Calculated properties

Calculations on a (010)-oriented Nb3I6F surface in Cmce (slab: large) with the study of adsorption in HSE06 (starting from r2SCAN+rVV10's structures) yield an E_ads of CO (HSE06) of -0.72 eV.